Simulation summary

InAlGa2AsPSb2 in Cm | PBEsol | mean nearest-neighbour (NN) distance of gallium for a coordination number of 4 2.551 angstrom | mean nearest-neighbour (NN) distance of aluminum for a coordination number of 4 2.563 angstrom
Sn<sub>2</sub>Ge<sub>3</sub>Si<sub>7</sub> in P3m1, Sb<sub>Sn</sub> center (next to 4 Si), site fraction 1/6 | r²SCAN | density of states within about 0.4 eV of the Fermi energy 0.185 states/eV per atom
GeCr<sub>2</sub>SiTe<sub>6</sub> in R3, Sn<sub>Cr</sub> center (site 1 of 2), site fraction 1/6 | LDA (remark: doubtful: the moment doesn't fit the electron count, so bands are partly filled on this k-mesh) | theoretical HOMO-LUMO gap 0.000 eV
Cd<sub>4</sub>S<sub>2</sub>SeTe in Cm | PBEsol | wavenumber of the lowest-lying optical phonon at the Brillouin zone centre (negative if imaginary) 29.05 cm^-1
InGaAl2N4 in P-42m, Sn substituting for Ga, under +1% of biaxial strain in the (001) plane, 1 in 4 | PBEsol | theoretical maximum gap around the Fermi energy 1.531 eV | theoretical HOMO-LUMO gap 0.000 eV
β-H<sub>2</sub>NiO<sub>2</sub>, 2D sheet, 3-layer-thick film | rev-vdW-DF2 | valence band maximum below the vacuum level 2.60 eV
Nb<sub>6</sub>C<sub>5</sub>N in P-31m | SCAN (remark: doubtful: it includes the strain energy of another functional's geometry) | formation enthalpy -0.68 eV atom⁻¹
ScInN2 in P4/mmm, neutral N vacancy (next to 4 In and 2 Sc), 32-atom cell, from the pure elements | r²SCAN | energy of formation 2.40 eV